PBEsol gives Co substituting for Si at the coincidence interface of B20 CoSi(001) with Ti(0001) (one antisite atom per 1.15 nm², matched at 6:15 surface cells, rotated by 0°, Ti strained by 3.4% and -0.5%) (remark: the same calculation in r2SCAN missed its lab check; an idealized interface, with no sites tried inside the Ti; the partner has distorted; a lower structure may exist; the interface was relaxed in a higher electronic state; the conductor would break within itself first) a Rice–Wang change in W_sep per antisite atom for the antisite on the Ti-side fracture surface (negative if embrittling) of 0.67 eV.